Simulation summary

ωB97X-D3(BJ) predicts that gaseous SiCl3(Me-amd)⁺ (doublet, cation of: trichloro(N,N'-dimethylacetamidinato)silane) has a Hirshfeld charge on Si of 0.38 e, a minimum Hirshfeld charge on a single Cl atom of -0.09 e, a highest Hirshfeld charge on any Cl atom of -0.06 e, a Hirshfeld charge on the N,N'-dimethylacetamidinato ligand of 0.82 e, a Si Hirshfeld spin population of 0.02 and a minimum stockholder (Hirshfeld) spin population at an individual Cl atom of 0.00.

ωB97X-D3(BJ) gives gaseous SiF(OH) (name: fluoro(hydroxo)silicon) a Hirshfeld charge on Si of 0.36 e, a Hirshfeld charge on F of -0.23 e and a Hirshfeld partial charge of the OH fragment of -0.13 e.

ωB97X-D3(BJ) gives gaseous SiBr3⁻ (singlet, anion of: tribromosilyl radical) a Hirshfeld charge on Si of -0.04 e and a Hirshfeld net atomic charge on each bromine of -0.32 e.

ωB97X-D3(BJ) gives gaseous SiF3Br⁺ (doublet, cation of: bromotrifluorosilane) a Hirshfeld charge on Si of 0.75 e, a Hirshfeld net atomic charge on each fluorine of -0.11 e, a Hirshfeld charge on Br of 0.57 e, a Si Hirshfeld spin population of 0.03, an unpaired spin population on each fluorine from Hirshfeld analysis of 0.00 and a Br Hirshfeld spin population of 0.96.

ωB97X-D3(BJ) predicts that gaseous SiCl3(NiPr2)⁺ (doublet, cation of: trichloro(diisopropylamino)silane) has a Hirshfeld charge on Si of 0.42 e, a Hirshfeld net atomic charge on each chlorine of 0.00 e, a Hirshfeld charge on the diisopropylamido ligand of 0.61 e, a Si Hirshfeld spin population of 0.03, an unpaired spin population on each chlorine from Hirshfeld analysis of 0.00 and a Hirshfeld spin population on the diisopropylamido ligand of 0.92.

ωB97X-D3(BJ) gives gaseous SiMe3Br (name: bromotrimethylsilane) a Hirshfeld charge on Si of 0.37 e, a net charge on each methyl ligand from Hirshfeld population analysis of -0.07 e and a Hirshfeld charge on Br of -0.16 e.

ωB97X-D3(BJ) predicts that gaseous SiF(NH2) (name: amidofluorosilicon) has a Hirshfeld charge on Si of 0.28 e, a Hirshfeld charge on F of -0.22 e and a Hirshfeld charge of the amido ligand of -0.06 e.

ωB97X-D3(BJ) predicts that gaseous SiMe(NC4H8)⁻ (doublet, anion of: methyl(pyrrolidino)silicon) (remark: more diffuse functions might bind the anion more; the ion is at best metastable) has a Hirshfeld charge on Si of -0.34 e, a q_Hirshfeld(CH₃) of -0.28 e, a Hirshfeld charge on the pyrrolidino ligand of -0.38 e, a Si Hirshfeld spin population of 0.76, a methyl Hirshfeld spin population of 0.09 and a Hirshfeld spin population on the pyrrolidino ligand of 0.15.

ωB97X-D3(BJ) predicts that gaseous SiMe(OEt)2⁻ (singlet, anion of: diethoxo(methyl)silicon) has a Hirshfeld charge on Si of -0.04 e, a q_Hirshfeld(CH₃) of -0.27 e and a Hirshfeld charge on each ethoxo ligand of -0.35 e.

ωB97X-D3(BJ) predicts that gaseous SiEtCl (name: chloro(ethyl)silicon) has a Hirshfeld charge on Si of 0.25 e, an ethyl group Hirshfeld charge q(Et) of -0.10 e and a Hirshfeld charge on Cl of -0.15 e.

ωB97X-D3(BJ) predicts that gaseous SiBr2I2⁺ (doublet, rearranged, cation of: dibromodiiodosilane) has a Hirshfeld charge on Si of 0.26 e, a Hirshfeld net atomic charge on each bromine of 0.07 e, a Hirshfeld net atomic charge on each iodine of 0.30 e, a Si Hirshfeld spin population of 0.01, an unpaired spin population on each bromine from Hirshfeld analysis of 0.00 and an unpaired spin population on each iodine from Hirshfeld analysis of 0.50.

ωB97X-D3(BJ) gives gaseous SiF3(NH2)⁺ (doublet, cation of: aminotrifluorosilane) a Hirshfeld charge on Si of 0.79 e, a Hirshfeld net atomic charge on each fluorine of -0.12 e, a Hirshfeld charge of the amido ligand of 0.56 e, a Si Hirshfeld spin population of 0.05, an unpaired spin population on each fluorine from Hirshfeld analysis of 0.01 and a Hirshfeld spin population on the NH2 ligand of 0.92.